DFT results

[B2GP-PLYP-D3(BJ)//ωB97X-D3(BJ)] gaseous BCl3(NMe3), name: trichloro(trimethylamine)boron (remark: not checked against measurements): first vertical ionization energy = 10.01 eV, adiabatic ionization potential (cation consists of loosely bound fragments) = 8.79 eV
[HSE06+rVV10 on r2SCAN+rVV10 geometries] one Na adatom on free-standing monolayer 1H-MoS₂ with a 21.8° pentagon/heptagon tilt grain boundary (S-S bonded), where it lands, in a periodic sheet of 120 atoms (remark: the cell has a second, opposite boundary; the spin state depends on the k-mesh): E_HOMO − E_vac (atom side) = -5.36 eV, lowest unoccupied molecular orbital (LUMO) energy with respect to the vacuum on the atom's side of the sheet = -4.98 eV
[optB88-vdW//rev-vdW-DF2] surface reaction N(CH₃)₂_ads → CH₃NCH₂_ads + H_ads on CoAl(110), Al/Co termination (remark: not checked against measurements): energy of reaction with all species adsorbed separately = -0.68 eV
[HSE06 on r2SCAN geometries] amorphous Ga₂O₃, O atom (bonded to 3 Ga; 2.98 Å from the defect) at an O vacancy (charge 0; the missing O was bonded to 3 Ga; nearest metals Ga at 1.3 Å, Ga at 1.8 Å, Ga at 1.9 Å, Ga at 3.2 Å and Ga at 3.4 Å) (remark: such values missed their lab check; a learned potential made the glass; includes a lasting rearrangement of the glass): C_Q (e²qQ/h) of ¹⁷O = 6.35 MHz
[LAK with a full core hole on r2SCAN geometries] amorphous In-Ga mixed oxide with a molar In-to-Ga ratio of 1:1, O atom (neighbours Ga at 1.90 Å (which has 4 O), Ga at 1.96 Å (4 O), In at 2.27 Å (5 O), In at 2.32 Å (5 O); 2.5 Å from the defect) at an O vacancy (charge +2; the missing O was bonded to 1 In and 2 Ga; nearest metals In at 2.1 Å, Ga at 2.2 Å, Ga at 2.3 Å, Ga at 2.7 Å and Ga at 3.2 Å), 1 eV broadening, energy scale calibrated to ZnO's measured peak (remark: such values missed their lab check; a learned potential made the glass; includes a lasting rearrangement of the glass): leading-edge position of the O K-edge XAS at σ_abs = 0.25 Mb = 532.45 eV, centroid energy of the O K-edge absorption spectrum between 528 and 548 eV = 538.44 eV, photon energy of the 1st of 2 absorption maxima at the oxygen K edge = 534.7 eV, photon energy of O K-edge absorption peak 2 of 2 = 538.8 eV
[r2SCAN] layered hexagonal (held flat) AlN with B on 4.17% of the cation sites, clamped to the wurtzite phase's (0001) plane at +2% biaxial strain, one quasi-random Al46B2N48 cell (remark: not checked against measurements): a-axis lattice constant = 3.148 Å, unit-cell dimension along the c axis = 4.376 Å
[r2SCAN + T-matrix and Boltzmann transport] 2H-AlN, Na_{Al} center, charge -2, no free-carrier scattering, 1e20 defects/cm³, averaged over directions (remark: this method missed its lab check on dopants that give free carriers; the defect's scattering is probably a little low): κph at T = 200 K = 280 W/m-K, κph at T = 400 K = 133 W/m-K, κph at T = 600 K = 91.0 W/m-K
[rev-vdW-DF2//r2SCAN+rVV10] bare Cu(111) surface, inhibitor layer of trichloro(propyl)silane (bound by Si(nPr)Cl3 → SiC3H7Cl2* + Cl*), 1.48 nm² cell (remark: r2SCAN+rVV10 missed its lab check on layers' densities and losses): incremental reaction energy per molecule from 0 to 0.7 molecules per nm² = -1.01 eV, incremental reaction energy per molecule from 0.7 to 1.3 molecules per nm² = -1.17 eV, incremental reaction energy per molecule from 1.3 to 2 molecules per nm² = -1.16 eV, incremental reaction energy per molecule from 2 to 2.7 molecules per nm² = 0.05 eV